{"compound": "orthorhombic ScZrGa2Ge2", "space_group": "Amm2, orthorhombic", "system": "Sc_Ge^× defect (next to 4 Ga, 2 Ge, 4 Sc and 2 Zr), 36-site supercell, all Δμ = 0 relative to the elemental phases", "method": "DFT (PBEsol)", "ΔEf [eV]": 0.47}
{"compound": "orthorhombic In3PSb2", "space_group": "Imm2, orthorhombic", "system": "(010) face, 6.7 Å thick film", "method": "HSE06+D3(BJ)", "EA [eV]": 4.28}
{"compound": "FeB", "space_group": "Pnma", "system": "(001) surface, 4.0 Å film", "method": "DFT (PBEsol)", "mean nearest-neighbour (NN) spacing [Å]": 1.862, "geometric slab thickness excluding atomic radii [Å]": 2.856, "shortest interatomic distance [Å]": 1.678}
{"compound": "rhombohedral Sn2CGe", "space_group": "R3m, rhombohedral", "system": "(11-20) face, 7.9 Å thick film", "method": "DFT (PBE)", "ionisation energy [eV]": 4.21}
{"compound": "cubic lithia (Li2O)", "space_group": "Fm-3m, cubic", "system": "(111) face, 16.0 Å thick film", "method": "HSE06@PBE", "calculated minimum vertical band gap [eV]": 4.319}
{"compound": "monoclinic Ge3SSeTe", "space_group": "Cm, monoclinic", "system": "O_i^× defect, 24-atom supercell", "method": "DFT (PBEsol)", "displacement d_max of the most displaced host atom [Å]": 0.608}
{"compound": "PbFCl-type zirconium oxysulfide", "system": "As_S defect, 1 out of 8", "method": "PBE+D2", "remark": "doubtful", "M_tot per cell [μB]": 0.259, "largest local magnetic moment (spin contribution) [μB]": 0.059}
{"compound": "cubic TiNbRu2", "space_group": "Fm-3m, cubic", "method": "DFT (PBEsol)", "calculated energy band gap [eV]": 0.00}
{"compound": "orthorhombic NbMnP", "space_group": "Pnma, orthorhombic", "system": "(010) face, 5.4 Å thick film", "method": "r2SCAN meta-GGA", "average DOS within approximately ±0.2 eV of the Fermi level [states/eV per atom]": 0.719, "spin polarisation near the Fermi level [%]": -4.60, "largest local magnetic moment (spin contribution) [μB]": 3.427}
{"compound": "spinel SiGe2N4", "method": "MACE-MPA-0 (machine-learned potential)", "volume per atom [Å³ per atom]": 9.6}
{"compound": "NaLi3C4", "space_group": "Pmm2", "method": "DFT (PBE)", "ΔH_mix relative to LiC (Immm) and NaC (Immm) [meV/atom]": 42.04}
{"compound": "α-quartz SiO2", "space_group": "P3221", "system": "(0001) surface, 5.5 Å film", "method": "DFT (PBE)", "EA [eV]": 4.82, "observed": "SiO2 (amorphous): electron affinity = 0.9 eV (300 K, approximate)"}
{"compound": "cementite-type Pd3P", "system": "(010) face, 3.7 Å thick film", "method": "DFT (PBEsol)", "mean nearest-neighbour (NN) spacing [Å]": 2.287, "geometric slab thickness excluding atomic radii [Å]": 2.664, "shortest interatomic distance [Å]": 2.265}
{"compound": "Ba2TiMnO6", "space_group": "P4/mmm", "method": "MACE-MPA-0 (machine-learned potential)", "remark": "not the ground state", "second-order elastic constant C44 [GPa]": 111.5, "highest Γ-point phonon frequency of the simulation cell [cm⁻¹]": 571.9}
{"compound": "3R-MoS2", "space_group": "R3m", "system": "sheet, 2 layers", "method": "rev-vdW-DF2", "calculated energy band gap [eV]": 1.24}
{"compound": "alpha-SnS", "space_group": "Pnma", "system": "(110) surface, 5.7 Å film", "method": "DFT (PBE)", "surface energy per unit area [J m-2]": 0.37}
{"compound": "LiMgAs", "space_group": "P4/nmm", "system": "(100) surface, 7.9 Å film", "method": "DFT (PBEsol)", "EA [eV]": 3.36}
{"compound": "monoclinic MgCdZnO3", "space_group": "Cm, monoclinic", "method": "SevenNet-0 (machine-learned potential)", "volume per atom [Å³ per atom]": 13.7}
{"compound": "monoclinic Sb2SeSTe", "space_group": "Pm, monoclinic", "method": "DFT-LDA", "ΔH_mix relative to Sb2Se2Te (R3m) and Sb2S2Te (R3m) [meV/atom]": 6.535}
{"compound": "rhombohedral Al2AsBi", "space_group": "R3m, rhombohedral", "system": "(11-20) face, 4.2 Å thick film", "method": "DFT-LDA", "ionisation energy [eV]": 5.31}
{"compound": "trigonal Cs4RhCuC4", "space_group": "P-3m1, trigonal", "method": "DFT (PBEsol)", "lattice parameter a [Å]": 5.605, "c-axis lattice parameter [Å]": 10.13, "ρ_calc [g/cm^3]": 4.494, "mean nearest-neighbour (NN) spacing [Å]": 2.204, "shortest interatomic distance [Å]": 1.281}
{"compound": "CdHgBe2S4", "space_group": "P3m1", "method": "DFT (PBEsol)", "formation energy [eV per atom]": -0.62}
{"compound": "monoclinic In5As2Sb3", "space_group": "Cm, monoclinic", "system": "v_As^× defect (site 1 of 2), 30-site supercell, all Δμ = 0 relative to the elemental phases", "method": "DFT-LDA", "remark": "doubtful: it includes the strain energy of another functional's geometry", "ΔEf [eV]": 2.41}
{"compound": "Al", "space_group": "Fm-3m", "system": "(110) surface, 17.0 Å film", "method": "DFT (PBE)", "calculated energy band gap [eV]": 0.00, "observed": "bulk Al (Fm-3m): band gap = 0 eV (a metal, no gap)"}